First-principles data

When a Ni-for-Hf substitution in monoclinic hafnium oxide (P2_1/c, monoclinic) (charge +1, spin 1/2, about C1 symmetry, nucleus: Hf with 7 O at 2.04 to 2.37 Å, 2.37 Å from the atom with the most spin) is calculated with HSE06 hybrid DFT (remark: hardly checked against measurements for such a metal; a lower, rearranged state exists; the ground state is unsure; the isotropic part lacks core polarization), the principal component of A(¹⁷⁷Hf) with the smallest absolute value is -10.2 MHz, the ¹⁷⁷Hf HFC principal value A_ii (second largest in magnitude) is -10.6 MHz and the ¹⁷⁷Hf A-tensor eigenvalue of largest magnitude is -11.9 MHz.